According to r2SCAN with dielectric-dependent hybrid r2SCAN band edges, CaF2 on Si(111) (remark: doubtful; this method failed its lab check) has an IPE barrier Φe of 3.34 eV. According to r2SCAN with dielectric-dependent hybrid r2SCAN band edges, a-SiO2 on Si(001) (remark: a learned potential made the glass; doubtful; this method missed its lab check) has an IPE barrier Φe of 4.21 eV.